Compound; Symmetry; System; Theory; Remark; Result
HfTe₂; P6₃mc; isolated sheet, 1 layer; vdW-DF-C09; -; density of states within about 0.2 eV of the Fermi energy 0.278 states/eV per atom
HfZrCN; R3m; (112̄0) face, 9.7 Å film; DFT (PBE); doubtful; density of states within about 0.2 eV of the Fermi energy 0.356 states/eV per atom
PtPdSi₂; Pmc2₁; (010) face, 12.1 Å film; vdW-DF-cx; -; density of states within about 0.2 eV of the Fermi energy 0.470 states/eV per atom
WTaSi₄; Cmmm; -; DFT (PBEsol); -; density of states within about 0.2 eV of the Fermi energy 0.240 states/eV per atom
ordered TiSi₀.₅Ge₁.₅; C2; (100) face, 4.3 Å film; DFT (PBEsol); -; density of states within about 0.2 eV of the Fermi energy 0.791 states/eV per atom
HfZrTiN₃; Imm2; (010) face, 8.9 Å film; DFT (PBE); -; density of states within about 0.2 eV of the Fermi energy 0.453 states/eV per atom
KFe₂As₂; I4/mmm; (101) face, 3.6 Å film; DFT-LDA; -; "density of states within about 0.2 eV of the Fermi energy 0.738 states/eV per atom; spin polarization near the Fermi level -67.13 %; largest on-site spin moment 2.028 Bohr magnetons"
W2Mo3; C2/m; (100) surface, 6.4 Å film; DFT (PBE); -; density of states within about 0.2 eV of the Fermi energy 1.004 states/eV per atom
Ta₂N; P3̄m1; (101̄0) face, 13.4 Å film; DFT (r2SCAN); -; density of states within about 0.2 eV of the Fermi energy 0.541 states/eV per atom
IrPdGe₂; Pmc2₁; -; DFT (PBEsol); -; density of states within about 0.2 eV of the Fermi energy 0.186 states/eV per atom
MnRh; -; film with its surfaces parallel to the (110) planes, about 8 Å thick; DFT (PBE); -; "density of states within about 0.2 eV of the Fermi energy 1.022 states/eV per atom; spin polarization near the Fermi level 36.20 %; largest on-site spin moment 3.614 Bohr magnetons"
GaP; -; film with its surfaces parallel to the (101̄0) planes, about 10 Å thick, with Sb for the outermost P; DFT (PBEsol); doubtful; density of states within about 0.2 eV of the Fermi energy 0.136 states/eV per atom
WGeSi; Cmcm; (001) face, 9.3 Å film; DFT (PBE); -; density of states within about 0.2 eV of the Fermi energy 0.597 states/eV per atom
PbGe5; C2/m; (110) surface, 8.0 Å film; RPBE+D3; -; density of states within about 0.2 eV of the Fermi energy 0.297 states/eV per atom
TiNiSi₂; -; film with its surfaces parallel to the (001) planes, about 10 Å thick (on the ordered crystal's own axes); DFT (PBEsol); -; density of states within about 0.2 eV of the Fermi energy 0.668 states/eV per atom
1T-LiTiS₂; -; -; DFT (r2SCAN); -; "density of states within about 0.2 eV of the Fermi energy 0.489 states/eV per atom; mean Fermi velocity ⟨vF⟩ 3.862 10⁵ m/s"
C49-TiSi₂; -; (100) face, 5.3 Å film; DFT-LDA; -; density of states within about 0.2 eV of the Fermi energy 0.823 states/eV per atom
Hf₂CO; R3̄m; (101̄0) face, 3.8 Å film; DFT (PBE); -; density of states within about 0.2 eV of the Fermi energy 0.465 states/eV per atom
ScNbS4; P2/m; -; DFT (PBEsol); -; density of states within about 0.2 eV of the Fermi energy 0.141 states/eV per atom
Ru₂GaBi; P2₁; (001) face, 15.2 Å film; DFT (PBE); -; density of states within about 0.2 eV of the Fermi energy 0.930 states/eV per atom
Mn₃S₂Se; Immm; (010) face, 9.8 Å film; revPBE; -; "density of states within about 0.2 eV of the Fermi energy 0.641 states/eV per atom; spin polarization near the Fermi level -18.42 %; largest on-site spin moment 3.850 Bohr magnetons"
OsRhAl₂; Fm3̄m; (110) face, 12.7 Å film; DFT (PBEsol); -; density of states within about 0.2 eV of the Fermi energy 0.546 states/eV per atom
In₆Al; C2/m; -; r2SCAN+D3(BJ)-ATM; -; density of states within about 0.2 eV of the Fermi energy 0.429 states/eV per atom
ZrTa4C5; Immm; (010) surface, 4.5 Å film; DFT (PBE); -; density of states within about 0.2 eV of the Fermi energy 0.412 states/eV per atom
NiGe; -; film with its surfaces parallel to the (010) planes, about 10 Å thick, with Pd for the outermost Ni; DFT (PBE); -; density of states within about 0.2 eV of the Fermi energy 0.343 states/eV per atom
ThCr2Si2-type BaPd₂As₂; -; -; DFT (PBE); -; density of states within about 0.2 eV of the Fermi energy 0.437 states/eV per atom
Zr₃CN₂; Immm; -; PW91; -; density of states within about 0.2 eV of the Fermi energy 0.295 states/eV per atom
TiVSe₂Te₂; Pm; isolated sheet, 1 layer; PBE+D3(BJ); -; "density of states within about 0.2 eV of the Fermi energy 0.522 states/eV per atom; spin polarization near the Fermi level 42.11 %; largest on-site spin moment 1.289 Bohr magnetons"
FeB-type LaSi; -; (001) face, 11.9 Å film; PBE+D3(BJ); -; density of states within about 0.2 eV of the Fermi energy 0.919 states/eV per atom
VNi₂; -; film with its surfaces parallel to the (010) planes, about 7 Å thick, with Mo for the outermost V; AM05; -; density of states within about 0.2 eV of the Fermi energy 1.263 states/eV per atom
ordered PtGe₀.₅Si₀.₅; Pmn2₁; (100) face, 7.3 Å film; DFT (PBEsol); -; density of states within about 0.2 eV of the Fermi energy 0.429 states/eV per atom
TiMoSi₄; F222; -; DFT (PBEsol); -; density of states within about 0.2 eV of the Fermi energy 0.364 states/eV per atom